DFT results

| crystal | case | theory | remark | valence band maximum below the vacuum level [eV] |
|---|---|---|---|---|
| TiSnS4 | free-standing 2D crystal, on the lattice of HfSnS4 | DFT-PBE | - | 6.53 |
| HfSTe | free-standing 2D crystal, -0.5% biaxial strain in its plane | hybrid DFT (HSE06) | doubtful | 4.66 |
| NbReS4 | free-standing 2D crystal, +0.8% biaxial strain in its plane | DFT (LDA) | - | 5.92 |
| WMoSe3Te | sheet | DFT (r2SCAN) | doubtful | 5.51 |
| molybdenum diselenide | free-standing 2D crystal | DFT (r2SCAN) | - | 5.57 |
| TiPt2S2Se4 | free-standing 2D crystal, -2% uniaxial strain along a shortest lattice vector | DFT (LDA) | doubtful | 5.66 |
| PbTiBr6 | free-standing 2D crystal, +0.8% uniaxial strain along a shortest lattice vector | hybrid DFT (HSE06) | - | 7.17 |
| SnSSe | free-standing 2D crystal | DFT-PBE | doubtful | 5.99 |
| BiSb5Se9 | sheet, +2.4% uniaxial strain in its plane, at right angles to a shortest lattice vector | DFT-PBEsol | - | 5.46 |
| SnMgO2 | free-standing 2D crystal, +1% biaxial strain in its plane | DFT-PBE | - | 5.00 |
| GeSe | sheet, +2.4% uniaxial strain along a shortest lattice vector | WC | - | 4.46 |
| ordered As2Se1.5S1.5 | free-standing 2D crystal, +4% uniaxial strain along a shortest lattice vector, other dimensions held | DFT-PBE | doubtful | 5.47 |
| ordered GeS0.5Se0.5 | free-standing 2D crystal, +1% biaxial strain in its plane | HSE06@PBE | - | 5.31 |
| bismuth iodide | free-standing 2D crystal | HSE06@PBE | - | 6.91 |
| AsSbSeTe2 | sheet | DFT (r2SCAN) | - | 5.05 |
| GaSbSe2Te | sheet | DFT (LDA) | doubtful | 5.32 |
| MoO3 | sheet, -2% biaxial strain in its plane | HSE06@PBE | - | 9.49 |
| WMo2S6 | free-standing 2D crystal, +2.4% biaxial strain in its plane | DFT-PBE | - | 5.73 |
| BaPbSn2F8 | free-standing 2D crystal, +3% biaxial strain in its plane | hybrid DFT (HSE06) | - | 6.80 |
| ordered In0.5Ga0.5Te | free-standing 2D crystal | DFT (LDA) | doubtful | 5.49 |
| WSe2 | sheet | HSE06@PBE | - | 5.26 |
| TiSn2Se6 | free-standing 2D crystal, +3% uniaxial strain along a shortest lattice vector, other dimensions held | LAK | - | 6.21 |
| titanium(IV) sulfide | free-standing 2D crystal, on the lattice of TiSe2 | WC | - | 6.00 |
| In3Ga3S2Se4 | free-standing 2D crystal | DFT-PBEsol | doubtful | 6.04 |
| mercury dichloride | free-standing 2D crystal, on the lattice of CdCl2 | DFT (LDA) | - | 7.53 |
| diphosphorus triselenide | free-standing 2D crystal, -1% uniaxial strain in its plane, at right angles to a shortest lattice vector | DFT-PBEsol | - | 5.42 |
| Bi2SSeTe | free-standing 2D crystal, +0.75% biaxial strain in its plane | HSE03 | doubtful | 6.27 |
| thallium gallium telluride | free-standing 2D crystal, -1.5% uniaxial strain in its plane, at right angles to a shortest lattice vector | DFT-PBE | doubtful | 4.53 |
| BaIn2Te4 | free-standing 2D crystal, on the lattice of BaBi2Te4 | DFT-PBEsol | - | 5.80 |
| indium monosulfide | free-standing 2D crystal, on the lattice of InSe | PBE0@PBE | - | 6.42 |
| WS2 | sheet | DFT (r2SCAN) | - | 5.89 |
| Hf2ZrS4Se2 | free-standing 2D crystal, +3.2% uniaxial strain along a shortest lattice vector, other dimensions held | DFT-PBE | - | 6.15 |